First-principles data

When Ge1 Hf5 N8 (space group F-43m, No. 216) is calculated with PET-OMAD-S (machine-learned potential), the E_form is -1.48 eV per atom. We ran r2SCAN meta-GGA on K2PbCl4 (space group C2/m) and found that its lowest zone-centre optic mode frequency (negative when imaginary) is 50.09 cm^-1. We ran DFT-LDA on Sn2HfSe5S (space group Cm) (remark: doubtful: it includes the strain energy of another functional's geometry) and found that its E_form is -0.67 eV per atom. We ran MS1 on Rb3 Ta1 Te4 (space group I-43m, No. 217) and found that its hole effective mass (harmonic mean over directions) is 0.948 m₀.